* tetragonal Pd7V (space group I4/mmm): PBEsol calculated energy band gap 0.00 eV
* Pb4Se3Te (space group Cmmm): vdW-DF3-opt1 (remark: doubtful: the gap is so narrow that the bands may be crossed or inverted) calculated energy band gap 0.10 eV